{"compound": "PbCsH", "space_group": "P21/m", "system": "constrained to the CsSnH lattice", "method": "HSE06", "computed E_g^dir [eV]": 1.006}
{"compound": "rubidium hexafluorobromate (RbBrF6)", "space_group": "R-3m", "method": "RS-DDH", "computed E_g^dir [eV]": 7.139}
{"compound": "C4S6", "space_group": "P21/c", "system": "external pressure of 1.5 GPa", "method": "LDA", "computed E_g^dir [eV]": 1.300}
{"compound": "AlTlCs2Cl6", "space_group": "Fm-3m", "method": "DD-PBE0", "computed E_g^dir [eV]": 6.442}
{"compound": "ordered ZnS0.75Te0.125Se0.125", "space_group": "Pm", "method": "N12-SX", "computed E_g^dir [eV]": 1.874}
{"compound": "B6As5Sb", "space_group": "Pm", "system": "-2% equibiaxial strain in (100)", "method": "HSE06", "computed E_g^dir [eV]": 1.664, "directionally averaged hole effective mass (harmonic mean) [m_e]": 0.238, "strain energy per atom [meV per atom]": 13.15, "avg. in-plane stress (+ = tension) [GPa]": -7.578}
{"compound": "C14H24Sn2", "space_group": "C2/m", "method": "M05-2X", "computed E_g^dir [eV]": 8.439}
{"compound": "Pb6S3SeTe2", "space_group": "Cm", "method": "r²SCAN", "computed E_g^dir [eV]": 1.163}
{"compound": "CsSbTe2", "space_group": "R3m", "method": "HSE06", "computed E_g^dir [eV]": 1.665}
{"compound": "SnZrSi2O8", "space_group": "I-4", "system": "+1.5% equibiaxial strain in (001)", "method": "LDA", "computed E_g^dir [eV]": 2.767}
{"compound": "rutile tin dioxide", "space_group": "P42/mnm", "method": "HSE06", "computed E_g^dir [eV]": 2.905, "total energy with respect to the Fd-3m structure [meV per atom]": -244.4, "measured": "band gap 3.6 eV (n-type)"}
{"compound": "AuRbF6", "space_group": "R-3", "method": "HSE06", "computed E_g^dir [eV]": 4.565, "directionally averaged hole effective mass (harmonic mean) [m_e]": 4.778}
{"compound": "CdPb6STe6", "space_group": "R3m", "system": "+1% equibiaxial strain in (0001)", "method": "HSE06", "computed E_g^dir [eV]": 1.031}
{"compound": "C4Cl3CoO4Si", "space_group": "R3", "method": "HISS", "computed E_g^dir [eV]": 6.053}
{"compound": "CaNa2Br4", "space_group": "I4/mmm", "method": "HSE06", "computed E_g^dir [eV]": 4.477, "directionally averaged hole effective mass (harmonic mean) [m_e]": 1.623}
{"compound": "ordered Hf0.5Zr0.5SeTe", "space_group": "P-3m1", "system": "+1% equibiaxial strain in (0001)", "method": "HSE06+D3(BJ)", "computed E_g^dir [eV]": 1.006}
{"compound": "BeHgSiSe4", "space_group": "I-4", "system": "on the lattice of BeHgGeSe4", "method": "PBEsol", "computed E_g^dir [eV]": 1.210}
{"compound": "VNbCu2O6", "space_group": "R3", "method": "HSE06", "computed E_g^dir [eV]": 1.960}
{"compound": "ordered Hg0.25Cd0.25Zn0.5Te0.25Se0.75", "space_group": "Pm", "method": "r2SCAN50", "computed E_g^dir [eV]": 3.087}
{"compound": "HgInLaSe3", "space_group": "Cmcm", "method": "HSE06", "computed E_g^dir [eV]": 1.632}
{"compound": "ordered BiSbS0.5Te2.5", "space_group": "P2/m", "method": "r²SCAN", "computed E_g^dir [eV]": 0.311}
{"compound": "LaScWO6", "space_group": "P312", "system": "on the lattice of LaAlWO6", "method": "evGW@r2SCAN", "computed E_g^dir [eV]": 5.992}
{"compound": "ordered Mg2Sn0.5Si0.5O4", "space_group": "P3m1", "system": "+2% [1-100] uniaxial strain", "method": "HSE03", "computed E_g^dir [eV]": 4.487}
{"compound": "TaAlCa2O6", "space_group": "Fm-3m", "method": "DD-r2SCANH", "computed E_g^dir [eV]": 6.095, "median photon energy of the optical transitions [eV]": 11.29}